Calculated properties

SiS in Cmcm by r2SCAN+D4 -> ΔHf 0.01 eV per atom
Zr₅Ga₂C₃ in R3̄m by r2SCAN+rVV10 -> ΔHf -0.90 eV per atom
Be₇CdSn₈Sb₁₆ in I4̄ by HSEsol -> ΔHf -0.03 eV per atom
MgSnN2 in I41/amd by HSE06 -> ΔHf -0.26 eV per atom